DFT results

defective α-AlF3(01-12) surface with one AlF3 added as an ad-unit, reaction Al(CH3)* + F* + CH4(g) → Al(CH3)2* + HF(g) at the added Al atom (originally bonded to 5 F), lateral cell area of 1.92 nm² by RPBE//r²SCAN+rVV10 (remark: not checked against measurements) -> reaction energy of the ligand's uptake 2.00 eV
β-ZrF4(-111), reaction Zr* + F* + Si(CH3)3(OCH3)(g) → Zr(OCH3)* + SiF(CH3)3(g) at a top Zr atom (originally bonded to 6 F), 1.80 nm² cell by rev-vdW-DF2//r²SCAN+rVV10 (remark: not checked against measurements) -> reaction energy of the ligand's uptake -0.44 eV
clean α-Al2O3(0001), reaction AlCl3* + NH3(g) → AlCl3(NH3)* at a top Al atom (originally bonded to 3 O), lateral cell area of 1.37 nm² by RPBE//r²SCAN+rVV10 (remark: not checked against measurements; a state may be metastable) -> reaction energy of the ligand's uptake 1.35 eV
fluorinated monoclinic HfO2(-111) surface at a F coverage of 18.3 nm⁻², reaction Hf* + F* + NH3(g) → Hf(NH2)* + HF(g) at a top Hf atom (originally bonded to already come out onto the surface, 6.3 Å from its site, and has 6 F), on a reconstructed surface, cell area 1.31 nm² by ωB97M-V//r²SCAN+rVV10 (remark: not checked against measurements; the surface has many rebuilt forms, and lower ones may exist; the surface is metastable, as it has a lower form) -> reaction energy of the ligand's uptake 0.84 eV
β-ZrF4 (100) surface, reaction Zr(hfac)* + F* + Hhfac(g) → Zr(hfac)2* + HF(g) at a top Zr atom (originally bonded to 6 F), lateral cell area of 1.54 nm² by HSE06-D3(BJ)//r²SCAN+rVV10 (remark: not checked against measurements; crowded by its periodic images) -> reaction energy of the ligand's uptake 0.37 eV
fluorinated monoclinic HfO2(-111) surface at a F coverage of 18.3 nm⁻², reaction HfBr* + F* + HBr(g) → HfBr2* + HF(g) at a top Hf atom (originally bonded to already come out onto the surface, 6.3 Å from its site, and has 6 F), on a reconstructed surface, cell area 1.31 nm² by rev-vdW-DF2//r²SCAN+rVV10 (remark: not checked against measurements; the surface has many rebuilt forms, and lower ones may exist; the surface is metastable, as it has a lower form) -> reaction energy of the ligand's uptake 0.29 eV
amorphous HfF4 model, reaction HfCl3* + F* + HCl(g) → HfCl4* + HF(g) at a top Hf atom (originally bonded to 6 F), lateral cell area of 1.39 nm² by rev-vdW-DF2//r²SCAN+rVV10 (remark: not checked against measurements; a state may be metastable; one site of one small amorphous model) -> reaction energy of the ligand's uptake 0.73 eV
fluorinated β-Ga2O3(010), with 11.6 F per nm², reaction Ga* + F* + CH4(g) → Ga(CH3)* + HF(g) at a top Ga atom (originally bonded to 3 F and 2 O), 1.37 nm² cell by r²SCAN+rVV10 (remark: not checked against measurements; the surface is metastable, as it has a lower form) -> reaction energy of the ligand's uptake 1.06 eV